Computed values

Ag1 Ca1 S3 Sc1 (Cmcm) was studied in r²SCAN, where its average volume per atom equals 20.4 A^3/atom.
Al1 Ga1 Mg6 (Amm2) was studied in r²SCAN, where its Re(ε) at 633 nm equals -36 and its imaginary part of the relative permittivity at 633 nm equals 18.
Within r2SCAN+U, Cu1 Mg14 O16 Zn1 (Pmmm) is found to have a maximum spin moment within an atomic sphere of 0.67 μB.
C15H11NO3 (P-1) was studied in r2SCAN+rVV10, where its hole mass mh at 4 degrees from [10−1] equals 1.3 m_0 and its mh* (17° from b*) equals 5.4 m_0.